Calculations on the transition state of the gas-phase protolysis Ti(N(CH3)2)4 + H2O2 → Ti(N(CH3)2)3(OOH) + HN(CH3)2 (S = 0 pathway) with ωB97X-D3(BJ) yield an imaginary frequency ν‡ (absolute value) of 669 cm⁻¹ and a net charge of the first reactant fragment from Hirshfeld population analysis of 0.13 e.